DFT-PBEsol gives Sn_Sb in Y3SbO7 in No. 63 (site fraction 1/4) a substitutional energy of 1.4 eV. DFT-r2SCAN predicts that Ti3Ni5 in P4/mmm has an electronic DOS in a window of about ±0.2 eV centered on the Fermi energy of 0.585 states/eV per atom. DFT-r2SCAN gives NbRuCu intermetallic in No. 107 an electronic DOS in a window of about ±0.2 eV centered on the Fermi energy of 0.624 states/eV per atom and an avg. Fermi velocity vF of 2.089 10⁵ m/s. DFT (LDA) gives Ru2Ir intermetallic in No. 164 a calculated energy band gap of 0.0 eV. DFT-HSE06 predicts that neutral Sc_In (site 4 of 4) in scandium indium aluminum nitride (ScIn4AlN6) in No. 5 (36-atom supercell) has a mean radial shift ⟨Δr⟩ of the defect's first neighbours (negative if inward) of -0.053 Å and a largest atomic shift in the host crystal of 0.058 Å. DFT-PBEsol predicts that a (0 0 1) slab of Sr2SiF8 in No. 12 (4.4 Å thick layer) has an ionization energy of 8.0 eV. DFT-PBEsol gives Ir substituting for Pt in RhPtCuAl in F-43m (1 in 8) an electronic DOS in a window of about ±0.4 eV centered on the Fermi energy of 0.539 states/eV per atom. DFT-HSE06 predicts that a (10-10) thin film of MgPdGa intermetallic (around 8 Å in thickness, indices relative to the ordered structure's axes, outermost Ga exchanged for Al) has an electronic DOS in a window of about ±0.2 eV centered on the Fermi energy of 0.335 states/eV per atom. vdW-DF-C09 gives a (1 0 0) slab of LaCoPO in No. 129 (7.8 Å thick layer) a work function of 3.5 eV. DFT-PBEsol gives YAlCO in No. 166 a minimum optical phonon frequency ω_min at the Γ point (imaginary modes negative) of 105.8 cm⁻¹. SevenNet-0 (machine-learned potential) gives neutral v_In (site 2 of 3) in In3Al4P6As in No. 8 (42-atom simulation cell, with respect to the elemental phases) a defect formation enthalpy ΔHf of 2.2 eV. r²SCAN+rVV10 predicts that NiCu3 intermetallic in No. 12 (remark: doubtful: the average over energy may be far from the value at the Fermi level itself, and can even change the other way) has an electronic DOS in a window of about ±0.4 eV centered on the Fermi energy of 0.466 states/eV per atom. PBEsol+DMFT predicts that neutral Mg_Au (site 3 of 5) in MgMnAu14 intermetallic in No. 123 (32-atom supercell) has a largest persistent d-electron local moment in the paramagnet of 3.913 μ_B and an instantaneous d-shell moment (maximum over sites) of 3.987 μ_B. PBEsol+SOC predicts that a (1 0 0) slab of iron mercury oxide (FeHgO) in No. 12 (4.3 Å thick layer) has a γ_surf of 0.6 J m-2. DFT-PBEsol gives the (11-20) surface of Ti4CuAl3 in R3m (5.7 Å film) (remark: doubtful: the cells may differ in a second way, such as a distortion that only some of them made, so their differences needn't come from the stated change) a work function of 3.7 eV. DFT-r2SCAN gives CaZnGe2N4 in No. 82 an average volume per atom of 12 Å³/atom.